{"compound": "Mg2SSe", "space_group": "I-42d", "method": "PBEsol", "total-energy difference E − E_R-3m [meV/atom]": 55.25}
{"compound": "Sc2SbTe", "space_group": "No. 160", "method": "HSE06", "remark": "doubtful: it includes the strain energy of another functional's geometry", "total-energy difference E − E_R-3m [meV/atom]": 47.02}
{"compound": "AgAlO2", "space_group": "P63/mmc", "method": "SCAN+rVV10", "total-energy difference E − E_R-3m [meV/atom]": 0.05}
{"compound": "yttrium hypocarbide", "space_group": "No. 194", "method": "HISS", "remark": "doubtful: it includes the strain energy of another functional's geometry", "total-energy difference E − E_R-3m [meV/atom]": 40.83}
{"compound": "boron monoselenide", "space_group": "No. 42", "method": "rev-vdW-DF2", "total-energy difference E − E_R-3m [meV/atom]": 19.61}
{"compound": "CaMgS2", "space_group": "No. 123", "method": "RPA@r2SCAN", "total-energy difference E − E_R-3m [meV/atom]": 53.43}
{"compound": "Sr2SeTe", "space_group": "No. 123", "method": "r2SCAN", "total-energy difference E − E_R-3m [meV/atom]": 25.47}